Compound & Space group & Functional & DOS within ~0.4 eV of E$_{F}$ [states/eV per atom] \\
\hline
Cr-Ni compound Cr$_{4}$Ni & Fmmm, #69 & r²SCAN & 0.841 \\